With transition-state theory on rev-vdW-DF2//r2SCAN+rVV10, we obtain for the reaction [C6H5N]H* + Hf(NMe2)4 → [C6H5N]Hf(NMe2)3* + HNMe2 (Hf(NMe2)4 = tetrakis(dimethylamido)hafnium) at a full inhibitor layer of aniline (bound by aniline → C6H6N* + H*; 1.7 per nm²) on adsorbate-free amorphous HfO$_2$ (1.19 nm² supercell, gas pressure 10 Pa) (remark: not checked against measurements; one patch of a glass that a learned potential made; with estimated vibrations) an Arrhenius activation energy referenced to the adsorbed state at 250 °C of 1.96 eV, a log10 of the rate constant from the adsorbed state in s⁻¹ at 250 °C of -5.8, a log10 of the rate constant of the reverse reaction in s⁻¹ at 250 °C of 5.2 and a log10 of the probability of reaction per gas-surface collision at 250 °C of -16.1.

With r2SCAN+rVV10, we obtain for the reaction Ru(EtCp)* + H2 → RuH* + EtCpH on TiN(111), with a full layer of O in the places of the next N, and H on one O in three, carrying the product of O-H* + Ru(EtCp)2 → O-Ru(EtCp)* + EtCpH (surface cell area 0.93 nm²) (remark: a structure isn't fully relaxed; the precursor's own reaction is doubtful) a length of the new Ru-H bond in the product of 1.60 angstrom.

Calculations on the reaction HfCl4 → HfCl3* + Cl* at a full inhibitor layer of acetone (bound by acetone → C3H5O* + ½ H2; 4.7 per nm²), less one molecule per cell, on pristine W(110) (1.48 nm² supercell, gas pressure 10 Pa) with transition-state theory on r2SCAN+rVV10 (remark: not checked against measurements; a lower path may exist; from a constrained structure, not a true saddle; no saddle was found; with estimated vibrations) yield a log10 of the one-way (forward) rate per site in s⁻¹ at 250 °C, with no reverse reaction of 4.1.

Calculations on the reaction OH* + Si(OH)(OtBu)3 → C12H27O4Si* + H2O (Si(OH)(OtBu)3 = tris(tert-butoxy)(hydroxy)silane) at a full inhibitor layer of (dimethylamino)trimethylsilane (bound by SiMe3(NMe2) + H* → SiC3H9* + C2H7N; 0.7 per nm²) on methylated amorphous SiO$_2$ with 2.8 Si-CH$_3$/nm² and 1.4 OH/nm² (model of SiOCH) (1.45 nm² supercell, gas pressure 10 Pa) with transition-state theory on optB88-vdW//r2SCAN+rVV10 (remark: not checked against measurements; one patch of a glass that a learned potential made; the slab may have a lower form; with estimated vibrations) yield an Arrhenius activation energy referenced to the adsorbed state at 250 °C of 1.76 eV, a log10 of the rate constant from the adsorbed state in s⁻¹ at 250 °C of -4.8, a log10 of the rate constant of the reverse reaction in s⁻¹ at 250 °C of 9.6 and a log10 of the probability of reaction per gas-surface collision at 250 °C of -13.3.

With rev-vdW-DF2//r2SCAN+rVV10, we obtain for the reaction HfCl4 → HfCl3* + Cl* at a full inhibitor layer of (dimethylamino)trimethylsilane (bound by SiMe3(NMe2) → SiC5H14N* + ½ H2; 2.2 per nm²) on pristine Ru(10-10) (surface cell area 0.92 nm²) (remark: not checked against measurements; its electronic state is in doubt; r2SCAN+rVV10's magnetism here may be an artefact) a reaction energy before product desorption, relative to the separated reactants of -1.86 eV.

Calculations on Si(NCO)4 adsorbed on pristine Cu(111) (0.88 nm² supercell, gas pressure 10 Pa) with transition-state theory on r2SCAN+rVV10 yield a log10(θ) at adsorption-desorption equilibrium for the intact molecule, 250 °C, reactions ignored of -6.4.